Calculated properties

When monoclinic Bi₃La₂Sr₆Sb₃ [#5] is calculated with DFT (r2SCAN), the average volume per atom is 36 Å³/atom.

We ran DFT (r2SCAN) on monoclinic NiSrBa [#12] and found that its average volume per atom is 41 Å³/atom.